r2SCAN+rVV10 run on freestanding (100)-oriented ZrO₂ thin film 6 cation layers thick, cut from the ferroelectric orthorhombic Pca2_1 phase, c-axis polarization, 2 H₂O added to each side of the slab, in-plane cell area 26 Å² (remark: not checked against measurements) finished: ratio of mid-film to bulk polar displacement along the bulk polar direction = 96 %, magnitude of the in-plane cation off-centering relative to the anions at the slab center = 0.278 angstrom, magnitude of the cation off-centring relative to the anions, perpendicular to the surface, at the centre of the film = 0.000 angstrom